rhombohedral NbMoS4 (space group R-3m, #166), 2 + 2 superlattice by r2SCAN+D3(BJ) → density of states N(E) averaged over approximately E_F ± 0.4 eV 0.478 states/eV per atom
rhombohedral cesium tin iodide (space group R3m, #160) by optB86b-vdW (remark: doubtful: the k-mesh, or the interpolation on it, may be too coarse) → hole conductivity effective mass (directional harmonic mean) 0.068 m₀
orthorhombic In2BrCl (space group Pmmm, #47), 3 + 3 superlattice by DFT (PBEsol) → E_form -0.71 eV atom⁻¹
tetragonal MnCu2Ag2ZnAl2 (space group P4mm, #99), 1 + 1 superlattice by PET-OMat-S (machine-learned potential) → Debye temperature derived from elastic moduli 295.5 K